Calculated properties

Sr2WO4 (space group I4/mmm), at 6 GPa; GGA-PBE; density of states within about 0.2 eV of the Fermi level: 0.315 states/eV per atom
B20 PtAl (space group P2_13, no. 198); r²SCAN; density of states within about 0.2 eV of the Fermi level: 0.197 states/eV per atom; shear modulus (Hill average): 84.12 GPa; Young's modulus (Hill average): 222.1 GPa; elastic constant C11: 324.6 GPa; elastic constant C12: 146.6 GPa; elastic constant C44: 80.99 GPa
TiPdGe (space group P4/nmm); r²SCAN; density of states within about 0.2 eV of the Fermi level: 0.745 states/eV per atom
hexagonal Mo3Sn (space group P6_3/mmc, no. 194); LAK; density of states within about 0.2 eV of the Fermi level: 0.474 states/eV per atom